Simulation summary

PBEsol run on ordered Y2AgIn0.5Ga0.5 in R-3m, (11-20)-oriented surface, 12.8-Å-thick slab finished: electron work function = 3.63 eV
r2SCAN run on TaNbMoAl9 in Cm, neutral Nb-on-Al antisite (next to 8 Al, 2 Mo and 2 Ta), supercell size: 36 atoms, reference: pure elements finished: E_form = 0.85 eV
r²SCAN+D3(BJ) run on MgBeZnTe3 in P3m1, (11-20) surface, 6.4 Å film finished: valence band maximum below the vacuum level = 5.70 eV
PBEsol run on Fe5CoPt4 in Pmmm finished: D(E) averaged from about 0.4 eV below to about 0.4 eV above EF = 0.932 states/eV per atom, spin polarization near EF = -29.28 %, maximum local spin moment = 2.886 μB
r²SCAN+rVV10 run on KTaO3 in R-3, (11-20) surface, 10.9 Å film finished: valence band maximum below the vacuum level = 6.90 eV
HSE06 run on Sr2MgBi2 in Cmc21, (110) surface, 4.7 Å film finished: calculated band gap = 1.41 eV
PBEsol run on Ga4B2N4AsP in Cm finished: polycrystalline longitudinal sound velocity = 7.529 km/s, aggregate shear-wave velocity VS = 4.398 km/s, Debye temperature from elastic constants = 637.5 K
HSE06 run on SrSiV2O8 in P-3 (remark: doubtful) finished: electron effective mass = 3.31 m_0
PET-OMat-S (machine-learned potential) run on In3GaTe3S in Cm, neutral S vacancy, 32-atom cell, from the pure elements finished: E_form = 1.70 eV
HSE06 run on ScCuIn in P-62m, (10-10) surface, 6.3 Å film finished: D(E) averaged from about 0.2 eV below to about 0.2 eV above EF = 0.644 states/eV per atom
HSE06 run on K3H2F in Immm finished: polycrystalline shear modulus in the Voigt-Reuss-Hill approximation = 13.08 GPa, polycrystalline Young's modulus (Hill) = 31.81 GPa, isotropic Poisson ratio (VRH) = 0.216, polycrystalline longitudinal sound velocity = 4.492 km/s, aggregate shear-wave velocity VS = 2.703 km/s, Debye temperature from elastic constants = 320.6 K
HSE06 run on stibnite Sb2S3, Mo at the Sb position (5-fold site), on 1 of 16 sublattice sites finished: calculated max. energy gap near EF = 1.275 eV, calculated energy of the lowest unoccupied state relative to the highest occupied state = 1.275 eV, total magnetic moment per cell = 3 μB, maximum local spin moment = 2.391 μB [measured: undoped Sb2S3 (Pnma): band gap 1.78 eV (direct)]
r2SCAN run on Ba8Pd3P in R-3m, Se at the P position, on 1 of 4 sublattice sites finished: D(E) averaged from about 0.4 eV below to about 0.4 eV above EF = 0.751 states/eV per atom
HISS run on Ta3MoZn8 in P3m1, Ga at the Zn position (site 1 of 4), on 1 of 24 sublattice sites finished: D(E) averaged from about 0.4 eV below to about 0.4 eV above EF = 0.253 states/eV per atom
SOGGA run on Ca2CrNbO6 in P2_1/c, neutral Cr monovacancy, periodic cell with 40 atoms (remark: not the ground state) finished: calculated energy of the lowest unoccupied state relative to the highest occupied state = 0.000 eV
BEEF-vdW run on SrMgAgZn in R3m, (11-20)-oriented surface, 7.0-Å-thick slab finished: calculated band gap = 0.00 eV
r2SCAN run on Fe5Co4 in I4/mmm, (110)-oriented surface, 17.8-Å-thick slab finished: surface energy = 2.61 J m⁻²
TASK run on NaGaAs in C2/m, (001)-oriented surface, 21.3-Å-thick slab finished: valence band maximum below the vacuum level = 2.35 eV
r2SCAN run on Mn6Co5Pt in Immm, neutral Co monovacancy (site 2 of 3), periodic cell with 24 atoms finished: D(E) averaged from about 0.4 eV below to about 0.4 eV above EF = 0.882 states/eV per atom, spin polarization near EF = 38.65 %, total magnetic moment per cell = 48.78 μB, maximum local spin moment = 3.376 μB
rVV10 run on Ga6Al2Se5S3 in P3m1, neutral Se vacancy (site 4 of 5), 48-atom cell finished: calculated max. energy gap near EF = 0.255 eV, calculated energy of the lowest unoccupied state relative to the highest occupied state = 0.255 eV
PBEsol run on ScInSe2 in R-3m finished: volume = 24.2 Å3/atom
optB88-vdW run on K6AsBi in P-6m2 (remark: doubtful: the gap is so narrow that the bands may be crossed or inverted) finished: calculated band gap = 0.04 eV
HSE12 run on CoAg in P3m1, (11-20)-oriented surface, 4.0-Å-thick slab (remark: doubtful: the cells may be in different spin or electronic states, so their differences needn't come from the stated change) finished: electron work function = 3.98 eV
TASK run on Mo4ReS8Se2 in Cm finished: D(E) averaged from about 0.4 eV below to about 0.4 eV above EF = 0.447 states/eV per atom